Calculated properties

Task: estimate the r2SCAN+U result for As4Cu3H2K4O16 (space group #14).
Answer: shortest H–O bond length 1.04 angstrom, shortest As–O bond length 1.65 angstrom, shortest Cu–O bond length 1.87 angstrom and shortest K–O bond length 2.63 angstrom

Q: What does r2SCAN+rVV10 give for HfK2PuSe4 (space group #10)?
A: The density of states at the Fermi energy including spin-orbit interaction is 0.61 per eV per atom.